Simulation summary

Task: estimate the LC-ωPBE-D3(BJ)/SMD//B3LYP-D4 result for the aqueous cleavage of the Si-Si bond of SiH3-SiH3 (a cluster model of silicon) by water (helped by ethylenediamine) (explicit solvation by 3 further H2O, 1 mol dm⁻³ etchant, by an associative mechanism) (remark: this method missed its lab check).
Answer: free energy of the pre-reaction complex with respect to the isolated reactants at 25 °C 31.8 kJ/mol, ΔG at 25 °C from the separated reactants to the first transition state (Si–O bond formation with hydrogen transfer) 68.9 kJ/mol, Gibbs energy change from the separated reactants to the first intermediate (adduct) at 25 °C 67.5 kJ/mol, ΔG(separated reactants → TS2) for Si–Si bond cleavage at 25 °C 76.4 kJ/mol, ΔG(IM2) relative to isolated reactants (bond cleaved, new group on central atom, T = 25 °C) 64.8 kJ/mol and Gibbs free energy change ΔG from the free reactants to the 3rd intermediate (bond broken, central atom bearing a new group) at 25 °C 66.0 kJ/mol

Q: What does DLPNO-CCSD(T)/CBS//B3LYP-D4 plus ωB97M-V/SMD solvation give for water attack on the SiN_x model cluster Si(OH)₃-NH₂ in the aqueous phase with rupture of the Si–N bond (associative pathway in pure water, 2 extra explicit H2O) (remark: this method missed its lab check)?
A: The free energy of the pre-reaction complex with respect to the isolated reactants at 25 °C is 12.0 kJ/mol, the G(TS1) − ΣG(isolated reactants) at 25 °C (Si–O bond formation and 2 H transfers) is 68.1 kJ/mol, the ΔGIM relative to the sum of the isolated reactants (adduct intermediate, T = 25 °C) is -5.0 kJ/mol, the Gibbs free energy of TS2 (Si–N bond cleavage) relative to the separated reactants at 25 °C is 7.8 kJ/mol and the Gibbs energy ΔG of the post-reactive complex relative to the reactants at infinite separation (25 °C) is -32.7 kJ/mol.

Q: What does PBE0-D3(BJ)/SMD//B3LYP-D4 give for the aqueous cleavage of the Si-Si bond of SiH2(SiH3)-SiH3 (a cluster model of silicon) by water (helped by ethylenediamine) (3 further explicit waters, etchant at 1 mol/L, associative path) (remark: this method missed its lab check)?
A: The free energy of the pre-reaction complex with respect to the isolated reactants at 25 °C is 22.5 kJ/mol, the ΔG at 25 °C from the separated reactants to the first transition state (Si–O bond formation with hydrogen transfer) is 67.6 kJ/mol, the Gibbs energy change from the separated reactants to the first intermediate (adduct) at 25 °C is 57.6 kJ/mol, the ΔG(separated reactants → TS2) for Si–Si bond cleavage at 25 °C is 72.7 kJ/mol, the ΔG(IM2) relative to isolated reactants (bond cleaved, new group on central atom, T = 25 °C) is 61.4 kJ/mol and the Gibbs free energy change ΔG from the free reactants to the 3rd intermediate (bond broken, central atom bearing a new group) at 25 °C is 59.9 kJ/mol.

Q: What does ωB97M-V/C-PCM//B3LYP-D4 give for the breaking of the Si-O bond in a cluster model of SiO₂, Si(OH)₂F-OSi(OH)₃, on reaction with H₂PO₄⁻ in the aqueous phase (explicit solvation by 3 further H2O, 1 mol dm⁻³ etchant, by an associative mechanism) (remark: this method missed its lab check)?
A: The free energy of the pre-reaction complex with respect to the isolated reactants at 25 °C is -28.5 kJ/mol, the G_rel of the 1st TS (forming Si–O bond, 25 °C, zero at separated reactants) is 1.4 kJ/mol, the ΔGIM relative to the sum of the isolated reactants (adduct intermediate, T = 25 °C) is -7.0 kJ/mol, the free energy of the second transition state (Si–O bond breaking and hydrogen transfer) with respect to the isolated reactants at 25 °C is 28.0 kJ/mol and the Gibbs energy ΔG of the post-reactive complex relative to the reactants at infinite separation (25 °C) is -4.4 kJ/mol.

Q: What does r2SCAN-D4/SMD//B3LYP-D4 give for the aqueous cleavage of the Si-O bond of SiH3-OH by H3PO4 (3 further explicit waters, etchant at 1 mol/L, associative path) (remark: this method missed its lab check)?
A: The free energy of the pre-reaction complex with respect to the isolated reactants at 25 °C is 6.9 kJ/mol, the G(TS1) − ΣG(isolated reactants) at 25 °C (Si–O bond formation and 2 H transfers) is 51.6 kJ/mol, the ΔGIM relative to the sum of the isolated reactants (adduct intermediate, T = 25 °C) is 27.7 kJ/mol and the Gibbs energy ΔG of the post-reactive complex relative to the reactants at infinite separation (25 °C) is 2.0 kJ/mol.

Task: estimate the DLPNO-CCSD(T)/CBS//B3LYP-D4 plus ωB97M-V/SMD solvation result for the aqueous cleavage of the Si-N bond of Si(OH)2-NH in the ring Si(OH)2NH(SiH2NH) (a cluster model of silicon nitride) by water (associative pathway in pure water, 3 extra explicit H2O) (remark: this method missed its lab check).
Answer: free energy of the pre-reaction complex with respect to the isolated reactants at 25 °C 16.1 kJ/mol, G_rel of the 1st TS (forming Si–O bond, 25 °C, zero at separated reactants) 50.4 kJ/mol, ΔGIM relative to the sum of the isolated reactants (adduct intermediate, T = 25 °C) 40.0 kJ/mol and Gibbs energy ΔG of the post-reactive complex relative to the reactants at infinite separation (25 °C) -92.6 kJ/mol

Q: What does DLPNO-CCSD(T)/CBS//B3LYP-D4 plus ωB97M-V/SMD solvation give for the splitting of the Si–H bond of the silicon-mimicking cluster SiH(SiH₃)₂-H by a water molecule with H₃PO₄ assisting in aqueous media (direct mechanism with no adduct intermediate, 3 additional explicit waters, etchant concentration 1 mol/L) (remark: this method missed its lab check)?
A: The free energy of the pre-reaction complex with respect to the isolated reactants at 25 °C is 31.4 kJ/mol, the ΔG(separated reactants → TS) at 25 °C for Si–H rupture accompanied by Si–O formation and 4 H transfers is 151.4 kJ/mol and the Gibbs energy ΔG of the post-reactive complex relative to the reactants at infinite separation (25 °C) is -11.5 kJ/mol.

Q: What does LC-ωPBE-D3(BJ)/SMD//B3LYP-D4 give for the Ge wet-etch step modeled by Ge-Ge cleavage of the GeH₂(OH)-GeH₃ cluster with F⁻(aq) (explicit solvation by 3 further H2O, 1 mol dm⁻³ etchant, by an associative mechanism) (remark: this method missed its lab check)?
A: The free energy of the pre-reaction complex with respect to the isolated reactants at 25 °C is 32.2 kJ/mol, the Gibbs energy change from the separated reactants to the first intermediate (adduct) at 25 °C is 55.2 kJ/mol, the ΔG(separated reactants → TS2) for Ge–Ge bond cleavage at 25 °C is 136.3 kJ/mol, the ΔG(IM2) relative to isolated reactants (bond cleaved, new group on central atom, T = 25 °C) is 130.7 kJ/mol, the Gibbs free energy change ΔG from the free reactants to the 3rd intermediate (bond broken, central atom bearing a new group) at 25 °C is 135.4 kJ/mol and the fourth transition-state free energy with respect to infinitely separated reactants (hydrogen transfer, 25 °C) is 141.2 kJ/mol.

Task: estimate the LC-ωPBE-D3(BJ)/SMD//B3LYP-D4 result for the cleavage of the Si–H bond in the silicon cluster model SiH₂(SiH₃)–H by HF in aqueous solution (direct mechanism with no adduct intermediate, 3 additional explicit waters, etchant concentration 1 mol/L) (remark: this method missed its lab check).
Answer: free energy of the pre-reaction complex with respect to the isolated reactants at 25 °C 26.5 kJ/mol, ΔG(separated reactants → TS) at 25 °C for Si–H rupture accompanied by Si–F formation and 4 H transfers 90.6 kJ/mol and Gibbs energy ΔG of the post-reactive complex relative to the reactants at infinite separation (25 °C) -34.5 kJ/mol

Task: estimate the LC-ωPBE-D3(BJ)/SMD//B3LYP-D4 result for the aqueous cleavage of the Si-F bond of Si(OSiH3)3-F (a cluster model of fluorinated SiO2) by water (helped by NH4⁺) (explicit solvation by 3 further H2O, 1 mol dm⁻³ etchant, by an associative mechanism) (remark: this method missed its lab check).
Answer: free energy of the pre-reaction complex with respect to the isolated reactants at 25 °C 35.6 kJ/mol, G_rel of the 1st TS (forming Si–O bond, 25 °C, zero at separated reactants) 57.6 kJ/mol, Gibbs energy change from the separated reactants to the first intermediate (adduct) at 25 °C 44.6 kJ/mol, Gibbs free energy of the second intermediate (adduct) relative to the separated reactants at 25 °C 64.4 kJ/mol, ΔG(TS3, Si–F cleavage) vs. separated reactants at 25 °C 80.0 kJ/mol and Gibbs energy ΔG of the post-reactive complex relative to the reactants at infinite separation (25 °C) 39.3 kJ/mol

Q: What does r2SCAN-D4/SMD//B3LYP-D4 give for the aqueous-phase oxidation of the silicon–germanium bond in Si(GeH₃)(OH)₂-GeH₃ (a model cluster for SiGe) using H₂O₂ as the oxidant along with HF (stepwise oxidation by 1 molar preassociated etchant with 3 added explicit waters) (remark: this method missed its lab check)?
A: The free energy of the pre-reaction complex with respect to the isolated reactants at 25 °C is 5.4 kJ/mol, the G(TS1) − ΣG(isolated reactants) at 25 °C (Si–O bond formation and 3 H transfers) is 68.0 kJ/mol, the ΔGIM relative to the sum of the isolated reactants (adduct intermediate, T = 25 °C) is 47.5 kJ/mol, the ΔG(TS2) vs. separated reactants (Ge–O forming, Si–Ge and O–O breaking, H transfer, 25 °C) is 44.5 kJ/mol and the Gibbs energy ΔG of the post-reactive complex relative to the reactants at infinite separation (25 °C) is -460.1 kJ/mol.

Task: estimate the PBE0-D3(BJ)/SMD//B3LYP-D4 result for Si–Si bond rupture in aqueous medium with HF₂⁻ as the etching species (silicon represented by the cluster SiH₂(OH)–SiH(SiH₃)₂) (explicit solvation by 3 further H2O, 1 mol dm⁻³ etchant, by an associative mechanism) (remark: this method missed its lab check).
Answer: free energy of the pre-reaction complex with respect to the isolated reactants at 25 °C 17.1 kJ/mol, G_rel of the 1st TS (forming Si–F bond, 25 °C, zero at separated reactants) 56.4 kJ/mol, Gibbs energy change from the separated reactants to the first intermediate (adduct) at 25 °C 33.3 kJ/mol, ΔG(separated reactants → TS2) for Si–Si bond cleavage at 25 °C 45.9 kJ/mol, ΔG(IM2) relative to isolated reactants (bond cleaved, new group on central atom, T = 25 °C) 37.7 kJ/mol and TS3 free energy referenced to the free reactants (H transfer, 25 °C) 38.2 kJ/mol